According to PBEsol, LiAg2Tl [No. 139] (remark: doubtful: it includes the strain energy of another functional's geometry) has a ΔEf of -0.09 eV/atom.

According to LDA, Pb2SnTiO6 [No. 99] (initial symmetry P4mm) has a ΔEf of -2.16 eV/atom.